Simulation summary

Formula & Functional & Remark & d(Hf_ads–N_surf), shortest [Å] & Shortest bond from adsorbate Hf to surface Hf [Å] & d(C_ads–Hf_surf), shortest [Å] & d(N_ads–Hf_surf), shortest [Å] & Hf–C bond distance in the adsorbate [Å] & Longest Hf–N bond in the adsorbed species [Å] \\
\hline
Hf(CH₃NCH₂)(N(CH₃)₂) on HfN(100), mixed Hf/N termination & rev-vdW-DF2 & the program warned about an electronic state & 2.15 & 3.14 & 2.40 & 2.36 & 2.49 & 2.22 \\